{"compound": "[Pt(C2H8N2)(OH)(H2O)]⁺(aq)", "system": "square planar, singlet, ligand bound by 2 amine N; ligand, in any protonation state: ethylenediamine", "method": "ωB97M-V/SMD//B3LYP-D4 with no outer waters", "lowest Wiberg bond order from Pt to the ligand's amine N": 0.41, "max. Wiberg bond order Pt···N (ligand amine)": 0.51, "WBI(Pt–OH)": 0.46, "platinum–water Wiberg bond order (WBO)": 0.28}